compound  case  functional  remark  result
the reaction Mo(NH)Cl3* → Mo(NH)Cl2* + Cl* on Mo/N-terminated β-Mo2N(001)  -  harmonic transition-state theory on r2SCAN+rVV10//rev-vdW-DF2  the same calculation in rev-vdW-DF2 missed its lab check on barriers; the program warned about an electronic state  log10 of the forward rate constant in s⁻¹ (200 °C) 8.2; log10 of the forward rate constant in s⁻¹ (300 °C) 9.1; log10 of the forward rate constant in s⁻¹ (400 °C) 9.7; log10 of the backward rate constant in s⁻¹ (300 °C, per site at unit coverages) 9.2
elementary step HCOOH* + I* → HCOO* + HI* on Mo(321)  -  harmonic transition-state theory on RPBE//rev-vdW-DF2  -  log10 of the forward rate constant in s⁻¹ (200 °C, per site at unit coverages) 2.0; log10 of the forward rate constant in s⁻¹ (300 °C, per site at unit coverages) 4.0; log10 of the forward rate constant in s⁻¹ (400 °C, per site at unit coverages) 5.3; log10 of the backward rate constant in s⁻¹ (300 °C, per site at unit coverages) 11.0
N_O defect in a-In-Ga-Zn-O with a cation ratio of In:Ga:Zn = 1:3:2  O site, originally CN = 3 with r(O–Ga) = 1.85, 1.87, 1.89 Å  HSE06  a learned potential made the glass; not checked against measurements, and a related check on crystals missed; the RPA puts such levels lower in energy; one site in one model  transition level below conduction band (+1/-1) 1.38 eV
diamond cubic silicon  Ta_Si center, charge -1, spin 1, about Td symmetry, nucleus: Si with 4 Si at 2.34 to 2.36 Å, 3.89 Å from the atom with the most spin, mean of 12 alike  PBEsol on HSE06 geometries  the isotropic part lacks core polarization  isotropic ²⁹Si hyperfine coupling a -29.1 MHz; axial ²⁹Si hyperfine coupling b (A∥ = a + 2b) -0.58 MHz
3R-indium monoselenide  Ge_Se center, Wyckoff 3a site, 3-fold coordinated by In, mean neighbour distance 2.65 Å  r2SCAN+rVV10  -  Bader charge of the Ge atom (defect charge -1) -0.31 e; Bader charge of the Ge atom (defect charge -2) -0.28 e
bilayer of a-Al2O3 on top of a-InGaZnO4  Al atom (bonded to 3 O at 1.75 to 1.78 Å and 1 N at 1.83 Å; bonded to the added N; 0.5 Å into the amorphous Al2O3 from the interface) at an O vacancy with added N (charge 0; spin moment 1 μB; 0.6 Å into the amorphous InGaZnO4 from the interface) in a stack  r2SCAN ΔSCF on HSE06 geometries  atoms' shifts narrowly missed their lab check; one small model of the interface; the mean of any spin-split line; the frozen core made Al's shifts 12% off in test molecules  core-level Al 2p binding-energy shift (relative to the same atom without the defect) -0.23 eV
near-interfacial V_O in an amorphous Al2O3/In3GaZn2O8 bilayer, both layers amorphous  2.6 Å into the amorphous In3GaZn2O8 from interface 1, total charge +2, reaction: among the atoms of H in the O vacancy + H on a nearby anion, a step that breaks In-H, Zn-H and O-H and forms In-H and O-H  HSE06  one path at one site in one model; a more direct path may be much lower; not checked against measurements  forward barrier 1.96 eV; reverse barrier 1.86 eV
amorphous ternary oxide containing indium and gallium in a mole ratio of 1 to 1  In atom (with a share of the trapped electrons; neighbours O at 2.08, 2.09, 2.16 and 2.20 Å; nearest metal In at 2.93 Å; 2.3 Å from the defect) at an O vacancy (charge 0; the missing O was bonded to 2 In and 1 Ga; nearest metals In at 1.8 Å, In at 2.3 Å, Ga at 3.0 Å, Ga at 3.1 Å and Ga at 3.3 Å)  r2SCAN ΔSCF  not checked against measurements; a learned potential made the glass  core-level In 3d binding-energy shift (relative to its element's mean in the defect-free film) -0.03 eV